First-principles data

Ta (space group P42/mnm), H at an interstitial site (H_{i}), under 1 bar of H2, if no compound forms by RPBE on rescaled r²SCAN geometries (remark: beyond the dilute limit, so only a formal value) → log₁₀ solubility of H (H/host atomic ratio) at 100 °C 1.2, log₁₀ solubility of H (H/host atomic ratio) at 400 °C -1.1